monoclinic tantalum vanadium oxide (TaVO5) (#11) by GGA-PBEsol -> average distance from the V site to its 6 nearest neighbors 1.916 Å
HfV3O8 (C2/m) by GGA-PBEsol -> average distance from the V site to its 6 nearest neighbors 1.926 Å
monoclinic calcium vanadium platinum oxide (Ca2VPtO6) (#12) by GGA-PBEsol -> average distance from the V site to its 6 nearest neighbors 1.954 Å
Hf3VS8 (P2/m) by PBE+D3(BJ) -> average distance from the V site to its 6 nearest neighbors 2.420 Å
monoclinic vanadium oxide (V2O5) (#12) by GGA-PBEsol -> average distance from the V site to its 6 nearest neighbors 1.969 Å
VMo3S6Se2 (Pm) by r²SCAN+D3(BJ) -> average distance from the V site to its 6 nearest neighbors 2.384 Å
monoclinic vanadium manganese oxide (VMn3O8) (#12) by GGA-PBE (remark: doubtful) -> average distance from the V site to its 6 nearest neighbors 1.901 Å
HfVNb2N4 (P2/m) by LDA -> average distance from the V site to its 6 nearest neighbors 2.109 Å